Simulation summary

Within r2SCAN+rVV10, the reaction Hf(MeCp)2Me(OMe) → Hf(MeCp)2(OMe)* + Me* (Hf(MeCp)2Me(OMe) = methoxo(methyl)bis(methylcyclopentadienyl)hafnium) at a full inhibitor layer of butylphosphonic acid (bound by BuPO3H2 → PC4H10O3* + ½ H2; 5.4 per nm²) on pristine W(110) (surface cell area 1.48 nm²) (remark: not checked against measurements; a surface atom is drawn up, over an unknown barrier; from a constrained structure, not a true saddle; its electronic state is in doubt; the inhibitors move aside, over an unknown barrier) is found to have a transition-state energy referenced to the reactants at infinite separation of 11.43 eV, an E$_{a}$ from the adsorbed state of 12.05 eV and an increase in TS energy caused by the inhibitor, relative to the uninhibited surface, each at its best site of 14.51 eV.
The reaction Si-C + HF → Si-F + H-C of one molecule with one Si-C bond in a-SiOC (9 at.% C, H-free, Si$_{42}$C$_{10}$O$_{64}$ supercell) (one 1.97 Å bond chosen for a low-energy saddle point, first shell 2 O + 2 C around the attacked Si and 4 Si around the leaving C, whose remaining bonds make angles of 84°, 104° and 129° with that bond) was studied in PBE0-D3(BJ) on r2SCAN+rVV10 geometries (remark: barely checked against measurements; the glass is a bond-switching model; probably about 0.2 eV too low, to judge by coupled cluster on molecules), where its energy of the transition state with respect to the separated reactants (free molecule and glass) equals 0.90 eV and its activation energy relative to the molecule's lowest-energy state next to the bond equals 1.36 eV.
The reaction O-[C5H13O2Si]* + Hf(OtBu)4 → O-Hf(OtBu)3* + [C5H13O2Si]OtBu* (Hf(OtBu)4 = tetrakis(tert-butoxo)hafnium) at a full inhibitor layer of trimethoxy(propyl)silane (bound by Si(nPr)(OMe)3 + H* → SiC5H13O2* + CH4O; 2.5 per nm²) on amorphous HfO$_{2}$ with 6.7 OH/nm² (surface cell area 1.19 nm²) was studied in optB88-vdW//r2SCAN+rVV10 (remark: not checked against measurements; a higher saddle may lie on the way; an unconfirmed saddle; one patch of a glass that a learned potential made), where its transition-state energy referenced to the reactants at infinite separation equals 1.90 eV.
The reaction [C6H6N]* + MoO2Cl2 → Cl* + [C6H6N]MoO2Cl at a full inhibitor layer of aniline (bound by aniline + OH* → C6H6N* + H2O; 2.7 per nm²) on amorphous MoO$_{3}$ with an OH density of 4.1 nm⁻², as a model of native Mo oxide (surface cell area 1.46 nm²) was studied in r2SCAN+rVV10 (remark: not checked against measurements; an unconfirmed saddle; one patch of a glass that a learned potential made), where its transition-state energy referenced to the reactants at infinite separation equals 0.30 eV and its E$_{a}$ from the adsorbed state equals 1.20 eV.
The reaction Hf(NMe2)4 → Hf(NMe2)3* + NMe2* (Hf(NMe2)4 = tetrakis(dimethylamido)hafnium) at a full inhibitor layer of butanethiol (bound by BuSH → C4H9S* + ½ H2; 6.1 per nm²), less one molecule per cell, on bare Cu(111) (1.48 nm² cell) was studied in rev-vdW-DF2//r2SCAN+rVV10 (remark: not checked against measurements; a surface atom is drawn up, over an unknown barrier; from a constrained structure, not a true saddle; its electronic state is in doubt), where its transition-state energy referenced to the reactants at infinite separation equals 3.61 eV and its E$_{a}$ from the adsorbed state equals 4.20 eV.
The reaction O-[C4H12NSi]* + MoOCl4 → O-MoCl4(O[C4H12NSi])* at a full inhibitor layer of bis(dimethylamino)dimethylsilane (bound by SiMe2(NMe2)2 + H* → SiC4H12N* + C2H7N; 2.1 per nm²), less one molecule per cell, on amorphous SiO2 with 4.1 OH per nm² (1.45 nm² cell) was studied in optB88-vdW//r2SCAN+rVV10 (remark: not checked against measurements; one patch of a glass that a learned potential made; the reference layer relaxed to a lower form; the slab has a lower form), where its transition-state energy referenced to the reactants at infinite separation equals 1.36 eV and its reaction energy with the products still adsorbed, referenced to the separated reactants equals -0.08 eV.
Within r2SCAN+rVV10, the reaction Hf(NMe2)4 → C8H23HfN4* + H* (by C-H scission; Hf(NMe2)4 = tetrakis(dimethylamido)hafnium) at a full inhibitor layer of diethyl sulfide (bound by Et2S → C2H5S* + C2H5*; 2.5 per nm²) on pristine Ru(0001) (surface cell area 1.57 nm²) (remark: not checked against measurements; the inhibitors move aside, over an unknown barrier) is found to have a transition-state energy referenced to the reactants at infinite separation of 0.22 eV, an E$_{a}$ from the adsorbed state of 1.11 eV, an increase in TS energy caused by the inhibitor, relative to the uninhibited surface, each at its best site of 3.80 eV and a reaction energy with the products still adsorbed, referenced to the separated reactants of -0.44 eV.
The reaction B-O + HCl → B-Cl + H-O of one molecule with one B-O bond in B- and P-doped silica glass with B:P:Si = 3:2:14 (simulated as Si$_{28}$B$_{6}$P$_{4}$O$_{75}$) (at one 1.35 Å bond selected for low product energy, attacked B coordinated by 3 O, leaving O by 1 B and 1 Si, B–O–Si angle 134°) was studied in PBE0-D3(BJ) on r2SCAN+rVV10 geometries (remark: barely checked against measurements; the glass is a bond-switching model; probably about 0.2 eV too low, to judge by coupled cluster on molecules; the attacked bond doesn't fully break), where its energy of the transition state with respect to the separated reactants (free molecule and glass) equals 0.85 eV and its activation energy relative to the molecule's lowest-energy state next to the bond equals 0.85 eV.